crystal	space group	case	functional	remark	result
AgCd2GaSe4	No. 121	interstitial H atom, at the allowed chemical potentials that minimize its formation energy	r²SCAN+rVV10 with HSE06 band edges	further charges may be stable	formation energy with the Fermi level at midgap 1.31 eV
Si(CN2)2 (silicon dicarbodiimide)	No. 224	(100) surface, terminated by a half layer of Si over 2 N, from the bulk band edges	HSE06	-	CBM depth below vacuum 2.72 eV
cubic quadruple perovskite SrMn7O12	-	Mn–Sr antisite pair, charge: 0	r²SCAN+U	-	energy cost of swapping two nearby atoms 3.24 eV
InGa7Sb8	No. 216	(100) surface, terminated by a half layer of Ga over 4 Sb, from the bulk band edges	r²SCAN+rVV10	-	CBM depth below vacuum 4.18 eV
MgZn2O3	No. 44	F on the O site, at (0, 0.5, 0.74) on the 2b Wyckoff position	HSE06	-	transition level ε(+/0) measured from the VBM 3.14 eV; transition level ε(+/0) measured down from the CBM 0.06 eV
Ba2HfSe2S2	No. 139	Al on the Hf site, at the allowed chemical potentials that minimize its formation energy	r²SCAN+rVV10 with HSE06 band edges	further charges may be stable	E_form at the VBM (q = 0) 1.14 eV; E_form at the VBM (q = -1) 1.56 eV
MnSb2F12	No. 2	(001) surface, terminated by F over F, F and Sb	r²SCAN+U+rVV10	-	local moment on the manganese atoms nearest the surface 4.28 μB
Nb0.75Cr0.25B2	No. 191	disordered solid solution	r2SCAN	-	average first-neighbour Nb–B interatomic distance 2.43 Å; average first-neighbour Cr–B interatomic distance 2.40 Å